Crystal, Space group, Case, Method, Remark, Result
InCrO3, Pnma, "(001) surface, 5.2 Å film", LDA+U, not the ground state, net magnetic moment μ 0.60 Bohr magnetons per atom
SnLa₂Ge₂, P4/mbm, "point defect V_{Sn}[0], 30-atom supercell", GGA-PBEsol, -, mean density of states in a window of roughly ±0.4 eV centred on EF 0.460 states/eV per atom
Mg₂TiO₄ (magnesium orthotitanate), P4₁22, "point defect Mo_{Ti}, 1-in-4 replacement", M06-2X, -, computed ε(lowest unoccupied) − ε(highest occupied) 5.657 eV; net magnetic moment of the simulation cell (spin only) 2 μB; largest local spin magnetic moment μ_spin 1.734 μB
(100) Tl₂Na₃Br₅ surface, C2/m, film 12.6 angstroms in thickness, mBEEF, -, ionisation energy 6.61 eV
Ca2LaRh, Cmcm, "(110) surface, 3.7 Å film", HSE, -, mean density of states in a window of roughly ±0.2 eV centred on EF 0.673 states/eV per atom
ZrHf₃CN₂, R3m, -, r²SCAN+SOC, doubtful: it includes the strain energy of another functional's geometry, E_f -1.41 eV atom⁻¹
Rh₂RuZr₃, P4/mmm, -, WC, -, mean density of states in a window of roughly ±0.4 eV centred on EF 0.811 states/eV per atom
(100) ordered GaP₀.₇₅Sb₀.₂₅ surface, I-42m, film 8.4 angstroms in thickness, HSE, "doubtful: the cells may differ in a second way, such as a distortion that only some of them made, so their differences needn't come from the stated change", computed min. direct gap 0.618 eV
Bi₂IrMg₆, P31m, "point defect Co_{Ir}, 1-in-6 replacement", MACE-MPA-0 (machine-learned potential), -, energy of substitution 1.64 eV
(010) RhMnP surface, Pnma, film 7.2 angstroms in thickness, HSE, -, mean density of states in a window of roughly ±0.2 eV centred on EF 0.325 states/eV per atom; spin polarization P close to the Fermi level -0.40 %
Al₆CoRh₃Ru₂, I4/mmm, "point defect V_{Rh}[0] (14-fold site), 24-atom supercell, referenced to the pure elements", r²SCAN+rVV10, doubtful, energy of formation 2.82 eV
Cu₄MnZr, F-43m, -, LDA, -, E_f 0.01 eV atom⁻¹
Hf2TiSe2Te4, -, "neutral Ti-on-Te antisite (next to 3 Hf) in a sheet, 27-atom cell", r²SCAN+SOC, -, mean density of states in a window of roughly ±0.4 eV centred on EF 0.532 states/eV per atom
BaGa2Si2, Cmcm, "(110) surface, 11.9 Å film", r²SCAN, -, workfunction 2.98 eV
Ag₃MgCa₄Sr₄, P1, -, r²SCAN, -, ρ_calc 3.229 g/cm³; average nearest-neighbor distance 3.130 Å; length of lattice vector a 6.871 Å; length of lattice vector b 7.806 Å; cell parameter along the c axis 9.345 Å; average bond length from Ag to its 8 closest atoms 3.283 Å
Co₅MoTi₆, Immm, "point defect Hf_{Ti} (8-fold site), 1-in-12 replacement", r²SCAN, -, mean density of states in a window of roughly ±0.4 eV centred on EF 0.553 states/eV per atom; spin polarization P close to the Fermi level 54.40 %; net magnetic moment of the simulation cell (spin only) 6.149 μB; largest local spin magnetic moment μ_spin 1.242 μB
ordered AlTa₀.₅Nb₀.₅O₄, C2, "point defect Ta_{Al}[0] (site 1 of 2), 24-atom supercell, referenced to the pure elements", r²SCAN, "doubtful: the run may have ended in a false, metastable or unconverged electronic or spin state", energy of formation 2.89 eV
ordered In₀.₇₅Ga₀.₂₅Te₀.₁₂₅Se₀.₈₇₅, -, 2D sheet, GGA-PBEsol, doubtful, ionisation energy 5.83 eV
Sc5GeS4, I4/m, -, HSE, doubtful: it includes the strain energy of another functional's geometry, E_f -1.85 eV atom⁻¹
Ga₂Ni₄TiSc, P-6m2, "point defect V_{Sc}[0], 32-atom supercell", SCAN+rVV10, -, mean density of states in a window of roughly ±0.4 eV centred on EF 0.676 states/eV per atom
NbRu5Al4, P4/mmm, -, GGA-PBEsol, -, E_f -0.60 eV atom⁻¹
Al₄Co₃Rh, P4/mmm, "point defect Hᵢ[0], 32-atom supercell, referenced to the pure elements", PET-OMat-S (machine-learned potential), -, energy of formation 0.66 eV
(010) BiCdS₂Cl surface, C2/m, film 7.9 angstroms in thickness, GGA-PBEsol, -, E_vac − E_CBM 4.21 eV
AgLiSO₄, I-4, -, DD-r²SCANH, -, computed largest energy gap near the Fermi level 6.930 eV; computed ε(lowest unoccupied) − ε(highest occupied) 6.930 eV